LuRbGeSe3 (space group P21/m, #11)
functional: r2SCAN+rVV10
barycentre of the filled part of the Ge 4s band referenced to the valence band edge E_v: -7.31 eV
occupation n_4p per Ge atom: 2.2
occupation n_4p per Se atom: 4.7
barycentre of the filled part of the Se 4p band referenced to the valence band edge E_v: -2.36 eV

GeTeSe (space group P1, #1)
functional: r2SCAN+rVV10
barycentre of the filled part of the Te 5p band referenced to the valence band edge E_v: -2.67 eV
occupation n_4p per Se atom: 4.4
barycentre of the filled part of the Se 4p band referenced to the valence band edge E_v: -3.06 eV

potassium uranium bromide (K3UBr6) (space group P21/c, #14)
functional: r2SCAN+U
barycentre of the filled part of the Br 4p band referenced to the valence band edge E_v: -3.27 eV

SnSeS (space group Pmn21)
functional: r2SCAN+rVV10
barycentre of the filled part of the S 3p band referenced to the valence band edge E_v: -2.22 eV